When Ca4ZnCu5Al2 (Amm2) is calculated with PBEsol, the DOS near EF (about ±0.4 eV) is 0.483 states/eV per atom. We ran PBEsol on BaPbBi2 (Cmcm) and found that its volume is 35 Å³ per atom.